HSE06 on r2SCAN+rVV10 geometries predicts that antipolar o-HfO2 (Pbca) with 3.12% Ba cation substitution compensated by 1.56% vacancies on the O sublattice (clamped to the polar phase's (001) plane at -3% biaxial strain, in its own lowest orientation, one quasi-random Hf31BaO63 cell) (remark: not checked against measurements) has an energy difference from the polar Pca2_1 film, E − E_film(Pca2_1) of -98.4 meV per formula unit. r2SCAN-D4/SMD//B3LYP-D4 with no outer waters predicts that the aqueous conversion of [Bi(C2H3N3)(OH)(H2O)4]²⁺ (pentagonal pyramidal, singlet, ligand bound by 1 ring N, protonated at ring N) to [Bi(C2H3N3)(OH)(H2O)5]²⁺ (pentagonal bipyramidal, singlet, ligand bound by 1 ring N, protonated at ring N) (balanced by liquid water; ligand, in any protonation state: 1,2,4-triazole) (remark: not checked against measurements) has a standard ΔG at 25 °C of 16.1 kJ mol⁻¹.